CuYGe (P63mc), on the lattice of CuYSn by DFT (PBEsol) (remark: without LO-TO splitting) => highest zone-center phonon frequency 187 cm-1
FeCoNi₂ (P4/mmm), -1% biaxial strain in the (001) plane by hybrid DFT (HSE06) (remark: without LO-TO splitting) => highest zone-center phonon frequency 301 cm-1
CsZnSb (P6̄m2) by DFT (PBEsol) (remark: without LO-TO splitting) => highest zone-center phonon frequency 200 cm-1
NiAs-type NbS (P63/mmc), +3% biaxial strain in the (10-10) plane, other dimensions held by DFT-LDA (remark: without LO-TO splitting) => highest zone-center phonon frequency 355 cm-1